Simulation summary

Calculations on Sr3CaSn4O12 (space group Pm, #6) (600 K) with r²SCAN yield a κL,a of 2.6 W m⁻¹ K⁻¹, a lattice contribution to the b-axis thermal conductivity of 2.5 W m⁻¹ K⁻¹ and a lattice thermal conductivity along the c axis of 2.5 W m⁻¹ K⁻¹.